DFT results

When Pm-3m NiAl(110) on R-3m NaScO2(10-14) is calculated with r2SCAN+rVV10 (remark: this method failed a lab check: work of separation), the work of separation is 0.853 J/m².

When Ta7C6Bi2 (P-3m1) is calculated with r²SCAN, the mass that the first step takes up as Cu is 21.7 %.

When Fm-3m CaO(100) with a P6/mmm NbAu2(10-10) overlayer, coincidence cell 2 is calculated with r2SCAN+rVV10, the shortest distance across is 2.14 Å and the interface dipole is 2.99 eV.

When trigonal Ta6C5 (P3_112) is calculated with r²SCAN, the energy of formation is -0.7 eV/atom.

We ran r2SCAN+rVV10 on P2_1/m Nb2Se3(10-1) with a Fm-3m Ni(110) overlayer and found that its work of separation is 1.79 J/m², its shortest distance across is 2.25 Å and its contact potential is -0.540 eV.

When monoclinic VW3B2 (Cm) is calculated with r²SCAN, the density is 14.59 g/cm³, the cohesive energy is 7.23 eV/atom and the states at Fermi level is 0.548 per eV per atom.

We ran a dielectric-dependent hybrid+SOC on β-Ga2O3/β-Ga1.75Al0.25O3, (−201) orientation, at the in-plane lattice constant of β-Ga1.75Al0.25O3 (remark: this method failed a lab check: barrier for holes) and found that its hole barrier from the first layer into the second is -0.00447 eV.

When R3m Ga3PO7(11-20) with a Fm-3m Au(110) overlayer is calculated with r2SCAN+rVV10, the shortest distance across is 2.11 Å.